DFT results

At the r2SCAN level, a complex of a phosphorus-for-nitrogen substitution and a nitrogen vacancy in wurtzite GaN (P63mc, #186) (overall spin moment 1 μB when the defect charge is +2, 0 μB when it is +1) (remark: one charge is never the lowest (negative U); one charge would lose its carrier to a band; such energies were too low in their lab check) shows a vertical emission energy for radiative electron capture at charge state +2 of 1.74 eV and a vertical optical ionization energy, hole to the valence band, initial charge state +2 of 0.63 eV.

According to HSE06, a complex of a magnesium-for-silicon substitution and a fluorine interstitial in 4H-SiC (Si(k) site, total magnetization 2 μ_B (q = +1) and 1 μ_B (q = 0)) (remark: the spin is unsure; such energies were too low in their lab check) has a vertical emission energy for radiative electron capture at charge state +1 of 2.25 eV, an optical ionization energy (vertical) for electron detrapping from charge 0 of 3.00 eV, an E_em^vert (h⁺ capture, initial q = 0) of 0.14 eV and a vertical optical ionization energy, hole to the valence band, initial charge state +1 of 0.89 eV.

According to HISS, a complex of a strontium-for-hafnium substitution and a lithium interstitial in m-HfO2 (overall spin moment 0 μB when the defect charge is +1, 1 μB when it is 0) (remark: one charge is never the lowest (negative U); such values missed their lab check) has a vertical emission energy for radiative electron capture at charge state +1 of 0.11 eV.

At the r2SCAN level, a complex of an oxygen vacancy and a zirconium vacancy in ordered Hf0.5Zr0.5O2 (Pc, #7) (O site, 2 Hf + 1 Zr neighbours at a mean 2.11 Å, net moment 1 μB at charge +1 and 0 μB at charge 0, metastable form at charge 0) (remark: such energies were too low in their lab check) shows a vertical emission energy for radiative electron capture at charge state +1 of 2.21 eV.

At the HSE06 level, a complex of a tin-for-indium substitution and an indium vacancy in bixbyite In2O3 (Ia-3, #206) (at In sites with 6 O neighbors (average 2.18 Å) and 6 O neighbors (average 2.19 Å), spin moment 1 μB in the +1 charge state and 0 μB in the 0 charge state) (remark: one charge is never the lowest (negative U); a lower electronic state was found; the host also self-traps holes; such energies were too low in their lab check) shows an E_em^vert (h⁺ capture, initial q = 0) of 0.48 eV.

According to DD-r²SCAN, a complex of a zirconium-for-gallium substitution and a gallium vacancy in monoclinic Ga2O3 (Ga sites: CN = 4 to O, d_avg = 1.84 Å, and CN = 4 to O, d_avg = 1.84 Å, M = 1 μB (q = +1), 2 μB (q = 0), metastable at q = +1) (remark: it has rearranged away from the named sites; one charge is never the lowest (negative U); may be a broken-symmetry spin state; its two charges lie on unlike sites; such values missed their lab check) has a vertical emission energy for radiative electron capture at charge state +1 of 2.96 eV.